{"compound": "As1 Cl2 Gd2", "space_group": "#164", "method": "r²SCAN+rVV10", "calculated band gap [eV]": 0.00}
{"compound": "YCu5In7", "space_group": "Imm2", "method": "r2SCAN meta-GGA", "calculated band gap [eV]": 0.00}
{"compound": "Al1 O6 Sn1 Ta1", "space_group": "#163", "method": "HSE06 hybrid DFT", "calculated band gap [eV]": 4.37}
{"compound": "Cu1 F5 Zn1", "space_group": "#15", "method": "HSE06 hybrid DFT", "calculated band gap [eV]": 3.00}